Compound  Space group  Case  Functional  Remark  Result
AgAlO2  P63/mmc  Se substituting for Al, 1 in 8  DFT-r2SCAN  -  unit cell dimension a 2.906 Å; c-axis lattice parameter 12.55 Å; mean dopant-site bond length (CN = 6) 2.033 Å; change in cell volume per atom 4.285 %
KNi2Se2  I4/mmm  -  DFT-HSE06  doubtful: it relaxed to a cell whose proportions differ from the given one's by over 8%  near-Fermi-level density of states (DOS, window half-width ≈ 0.4 eV) 0.594 states/eV per atom
MgCd4SeTe4  Cm  (010) face, 9.1 Å slab  DFT-r2SCAN  -  ionisation energy 5.76 eV
Sn4S6SeTe  R3m  neutral antisite tellurium on the sulfur sublattice (site 1 of 2), 24 atoms/cell  DFT-HSE06  -  calculated largest eigenvalue gap in the neighborhood of the Fermi level 0.431 eV; calculated electronic gap between occupied and empty levels 0.431 eV